Calculated properties

## NaAg3O4 (space group No. 223)
r2SCAN meta-GGA results
net moment: 0.00 μB per atom

## Cu2TaO4 (space group No. 2)
r²SCAN+U+rVV10 results
largest atomic moment: 0.68 μB
magnetisation: 0.00 T
lead of parallel spins over the best other order: -7 meV per magnetic atom

## LuScSb2 (space group I41/amd)
r²SCAN+rVV10 results
net moment: 0.00 μB per atom

## Nd3Si6N11 (space group No. 100)
HSE06 hybrid DFT results
remark: 4f levels left out
calculated band gap: 4.15 eV

## BaTaO3 (space group No. 221)
r²SCAN+rVV10 results
shear modulus: 103 GPa
Young's modulus: 264 GPa

## Mg2CdTe3 (space group Cmc21), (010) surface
HSE06, as a correction to r²SCAN+rVV10 results
ionisation energy by HSE06 at the most stable face: 6.19 eV
electron affinity by HSE06: 3.55 eV

## Ti4V2O13 (space group No. 12)
HSE06 hybrid DFT results
calculated least direct gap: 3.40 eV

## Pt8AlSnGe6 (011) (space group No. 6)
RPBE results
adsorption energy of O by RPBE: 0.43 eV
adsorption energy of CO by RPBE: -0.66 eV
adsorption energy of O less that of CO by RPBE: 1.09 eV

## In7AlAs8 (space group No. 5)
r²SCAN+rVV10 results
density: 5.43 g/cm³
energy above competing phases: 2 meV/atom
cohesive energy: 3.31 eV/atom

## In10Ga4Se21 (space group No. 159)
HSE06 hybrid DFT results
calculated band gap: 1.32 eV

## Pd8InB (space group P3m1)
DFT (PBEsol) results
density: 11.28 g/cm³
energy above competing phases: 21 meV/atom
states at Fermi level: 0.62 per eV per atom

## CuBe2AlTe4 (space group No. 31)
r²SCAN+rVV10 results
energy of formation: -0.41 eV per atom

## Fe2AlB2 (space group No. 141)
r2SCAN meta-GGA results
density: 5.88 g/cm³
energy above competing phases: 9 meV/atom
cohesive energy: 5.37 eV/atom
states at Fermi level: 0.16 per eV per atom

## AgFe2F7 (space group No. 2)
HSE06 hybrid DFT results
calculated least direct gap: 2.27 eV

## Sn7Nb12O44 (space group P-1), (11-1) surface
r2SCAN meta-GGA results
surface energy: 1.14 J/m²

## Sr2AgO3 (110) (space group No. 71)
r2SCAN meta-GGA results
ionization potential: 4.03 eV

## CdCl2 (space group P-3m1)
an optimally tuned hybrid (PBE-based, with a spin-orbit correction) results
calculated excess of the least direct gap over the band gap, by the optimally tuned hybrid: 0.14 eV

## D03 Fe3Ge (110)
r2SCAN meta-GGA results
work function: 4.62 eV

## Hf2BC (space group No. 63)
r2SCAN meta-GGA results
bulk modulus: 218 GPa

## copper(I) selenide (Cu2Se) (space group No. 96), element: Cu, temperature: 600, vacancies: 0
PET-MAD corrected by r²SCAN, by classical dynamics results
remark: from a line fitted to a curved Arrhenius plot
activation energy of Cu's diffusion in the perfect crystal, in dynamics under a potential corrected by DFT: 0.25 eV

## HfSn4O10 (space group No. 65)
r2SCAN meta-GGA results
bulk modulus: 211 GPa

## Sr2Pr2O5 (space group R-3m)
HSE06 hybrid DFT results
remark: 4f levels left out
calculated band gap: 5.06 eV

## MgSc6Hf(AsO4)8 (space group No. 121), neutral missing oxygen atom (v_O)
r2SCAN meta-GGA results
change of the net moment by a vacancy: 0.00 μB

## BaCa23Zr4O32 (space group No. 65)
r²SCAN0 results
energy of formation: -3.31 eV per atom